Calculated properties

Q: What does PBEsol+D3 give for AlGa3PBi2Sb in Cm (remark: doubtful: it includes the strain energy of another functional's geometry)?
A: The mixing energy relative to Ga4PBi2Sb and Al4PBi2Sb in the I-42m structure is 2.853 meV per atom.